Calculated properties

1. O* on +2%-strained Ag_ML/Au/Ag(111): PET-MAD (a learned potential) O adsorption energy at 1/4 ML -1.51 eV, O adsorption energy from 1/4 to 1/2 ML -0.35 eV, O adsorption energy from 1/2 to 1 ML 0.95 eV, upright O vibration at 1/4 ML 351 cm⁻¹
2. +1.3%-strained iridium (111) surface with adsorbed O atoms: HSE06 (VASP, free layers: 2, k points: 12, layers: 4) O adsorption energy at 1/4 ML -1.72 eV, change in work function at 1/4 ML 0.21 eV
3. -1.3%-strained iron (110) surface with adsorbed O atoms: RPA (VASP) O adsorption energy at 1/4 ML -3.33 eV
4. +2%-strained palladium (111) surface with adsorbed O atoms: the mean of r2SCAN and BEEF-vdW O adsorption energy at 1/4 ML -1.49 eV, O adsorption energy from 1/4 to 1/2 ML -0.79 eV, O adsorption energy from 1/2 to 1 ML 0.38 eV, change in work function at 1/4 ML 0.56 eV, upright O vibration at 1/4 ML 429 cm⁻¹, energy of swapping the top two layers under oxygen 0.00 eV/atom
5. oxygen on a monolayer of Al on Pt(111): the mean of r2SCAN and BEEF-vdW O adsorption energy at 1/4 ML -4.70 eV, O adsorption energy from 1/4 to 1/2 ML -5.02 eV, O adsorption energy from 1/2 to 1 ML -5.53 eV, change in work function at 1/4 ML 0.17 eV, upright O vibration at 1/4 ML 445 cm⁻¹, energy of swapping the top two layers under oxygen 1.3 eV/atom
6. O* on +2%-strained Ni_ML/Co/Ni(111): r2SCAN (VASP) O adsorption energy at 1/4 ML -2.28 eV, change in work function at 1/4 ML 0.94 eV
7. O adsorbed on monolayer Rh on Ru/Ag(111) under +1.6% strain: the mean of r2SCAN and BEEF-vdW O adsorption energy at 1/4 ML -2.11 eV, O adsorption energy from 1/4 to 1/2 ML -1.94 eV, O adsorption energy from 1/2 to 1 ML -0.9 eV, change in work function at 1/4 ML 0.86 eV, upright O vibration at 1/4 ML 414 cm⁻¹, energy of swapping the top two layers under oxygen 0.22 eV/atom
8. O/Tc(1 ML)/Ru/Ir(111): RPA (VASP) O adsorption energy at 1/4 ML -3.57 eV, O adsorption energy from 1/4 to 1/2 ML -3.38 eV
9. oxygen adsorbed on a Cu bilayer on Ni(111) at a strain of +6%: the mean of r2SCAN and BEEF-vdW O adsorption energy at 1/4 ML -1.77 eV, O adsorption energy from 1/4 to 1/2 ML -0.44 eV, energy of swapping the top two layers under oxygen 0.00 eV/atom
10. O* on -2%-strained Nb_ML/Rh/Nb(110): HSE06 (our DFT code) O adsorption energy at 1/4 ML -5.33 eV, O adsorption energy from 1/4 to 1/2 ML -4.63 eV, change in work function at 1/4 ML 0.04 eV
11. +2%-strained scandium (0001) surface with adsorbed O atoms: the mean of r2SCAN and BEEF-vdW O adsorption energy at 1/4 ML -6.57 eV, O adsorption energy from 1/4 to 1/2 ML -6.51 eV, O adsorption energy from 1/2 to 1 ML -6.40 eV, change in work function at 1/4 ML 0.04 eV, upright O vibration at 1/4 ML 258 cm⁻¹, energy of swapping the top two layers under oxygen 0.00 eV/atom
12. oxygen on a monolayer of Mo on Pd(111): r2SCAN (our DFT code, cutoff ev: 600, free layers: 3, k points: 16, layers: 7) O adsorption energy at 1/4 ML -4.20 eV